[LAK] Sr2CdZnO2Se2 (P3m1, trigonal): CBM effective mass = 0.24 mₑ
[HSE06] MnAl2TiO6 (R3, rhombohedral), -0.5% isotropic strain within the (0001) plane (remark: not the ground state): out-of-plane strain normal to (0001) = 0.334 %
[rSCAN] MgZnMo2O8 (P2, monoclinic): mean atomic volume = 10.8 Å^3/atom
[LDA] bismuthinite (Bi2S3) (Pnma), +1.5% biaxial strain in the (100) plane: hole effective mass mh* harmonically averaged over directions = 1.555 mₑ
[r²SCAN] Pb2CaNSb (P4/mmm, tetragonal): theoretical E_gap = 0.00 eV
[r²SCAN] W2Pd3Pt3 (C222, orthorhombic): reflectance (589 nm) = 57.63 %, 589 nm refractive index = 4.759, extinction coefficient at 589 nm = 3.430, 193 nm refractive index = 1.055, extinction coefficient at 193 nm = 2.102
[r²SCAN+rVV10] Cs2PdIClBr2 (Pm, monoclinic) (remark: doubtful): hole effective mass mh* harmonically averaged over directions = 2.380 mₑ
[BEEF-vdW] MgCdZn2Se4 (I-42m): formation energy per atom = -0.82 eV atom⁻¹
[rVV10] C12H10P2Te2 (P1), at 4 GPa: CBM effective mass = 2.03 mₑ
[PBEsol] Pt5NiAu4 (P4/mmm, tetragonal): ρ_calc = 19.75 g/cc, mean nearest-neighbour distance = 2.717 Å, cell parameter a = 2.779 Å, c = 19.84 Å, mean distance d_avg of the 12 nearest atoms from the Au site = 2.826 Å
[HSE06+D3] α-HgS, at a pressure of 2 GPa (remark: doubtful: two programs disagree under rev-vdW-DF2): ΔV/V = -9.682 %
[r²SCAN] MgCrF5 (C2/c, monoclinic), parallel spins: total magnetic moment per atom = 0.43 μB/atom
[SevenNet-0 (machine-learned potential)] Pb3Cd2Se5 (R-3m, rhombohedral), +1% strain applied along the [11-20] axis: mean atomic volume = 27.4 Å^3/atom
[HSE06] AgAlTe2 (I-42d, tetragonal): theoretical direct band gap = 2.074 eV [measured: band gap 2.2 eV (chalcopyrite)]
[PBEsol] CsRbNa4As2 (Pmm2) (remark: without LO-TO splitting): maximum zone-center phonon frequency (no LO-TO splitting) = 210 cm-1
[CAM-B3LYP] K3RbCl8F4 (I4/mmm, tetragonal): theoretical direct band gap = 7.438 eV